Calculated properties

compound; space group; method; remark; ΔH_mix relative to IrSbTe (P213) and CoSbTe (P213) [meV atom⁻¹]
IrCoSb2Te2; P21; SCAN; doubtful: it includes the strain energy of another functional's geometry; 7.734